Computed values

formula	case	theory	remark	⁶⁷Zn NQCC (C_Q) [MHz]
amorphous form of InGaZnO₄	Zn atom (bonded to 5 O; 3.67 Å from the defect) at an O vacancy (charge 0; the missing O was bonded to 2 In and 2 Ga; nearest metals In at 1.6 Å, Ga at 2.0 Å, Ga at 2.4 Å, In at 2.6 Å and Zn at 2.9 Å)	LAK on r2SCAN geometries	such values missed their lab check; a learned potential made the glass	20.9